1. Ti₅Ru₄Rh (110) (P4/mmm), 8.6 Å film: r2SCAN+SOC (remark: doubtful: it includes the strain energy of another functional's geometry) γ_surf 2.55 J m-2
2. LaPt2PdSi2 (P-3m1), (11-20) surface, 10.5 Å film: DFT (r2SCAN) γ_surf 1.47 J m-2
3. TiRhCuSn (110) (F4̄3m), 8.8 Å film: r2SCAN+SOC (remark: doubtful: it includes the strain energy of another functional's geometry) γ_surf 1.50 J m-2
4. HgZnTe₂ (100) (Pmn2₁), 8.9 Å film: PET-OMat-S (machine-learned potential) γ_surf 0.14 J m-2
5. Co₄Pd (112̄0) (R3̄m), 5.1 Å film: HSEsol (remark: doubtful: it includes the strain energy of another functional's geometry) γ_surf 1.94 J m-2
6. NaIrS2 (P-3m1), (11-20) surface, 9.1 Å film: hybrid DFT (HSE06) (remark: doubtful: it includes the strain energy of another functional's geometry) γ_surf 1.25 J m-2
7. Y₃Ru₂Zn (110) (P4/mmm), 7.2 Å film: PET-OMat-S (machine-learned potential) γ_surf 1.28 J m-2
8. Cu₂Zn₃ (100) (Fdd2), 8.7 Å film: DFT (r2SCAN) γ_surf 1.08 J m-2